r2SCAN gives Au2Sb in C2/m an Au-5d N(EF) per eV per Au atom of 0.10, a Sb-5s N(EF) per eV per Sb atom of 0.047 and a Sb-5p N(EF) per eV per Sb atom of 0.59. r2SCAN predicts that tetragonal In2Cu4Sr in I4/mcm has a Sr-4d N(EF) per eV per Sr atom of 0.57, a Cu-3d N(EF) per eV per Cu atom of 0.13, an In-5s N(EF) per eV per In atom of 0.048 and an In-5p N(EF) per eV per In atom of 0.74. r2SCAN gives Y2ScIr2 in C2/m an Y-4d N(EF) per eV per Y atom of 0.55, a Sc-3d N(EF) per eV per Sc atom of 0.39 and an Ir-5d N(EF) per eV per Ir atom of 0.21. r2SCAN+rVV10 gives CsKAu2Te2 in P-3m1 an Au-5d N(EF) per eV per Au atom of 0.015, a Te-5s N(EF) per eV per Te atom of 0.00 and a Te-5p N(EF) per eV per Te atom of 0.038.